First-principles data

Cr impurity at the Sigma 3 (112) symmetric tilt boundary about [11̄0] in bcc Mo, solute coverage of one atom per 0.73 nm²
functional: DFT (r2SCAN)
remark: this method missed its lab check
minimum segregation energy over all sites, relative to a substitutional site in bulk Mo (negative if bound): -0.04 eV

Ni segregant at the N-terminated Mo(110)/TiN(111) coincidence interface, 1 solute per 0.98 nm², 14:13 surface unit cell match, twist angle 0.8°, TiN strain 0.2% and -2.7%
functional: DFT (r2SCAN)
remark: not checked against measurements; an idealized interface, with no sites tried inside the TiN
minimum segregation energy over all sites, relative to a substitutional site in bulk Mo (negative if bound): -0.58 eV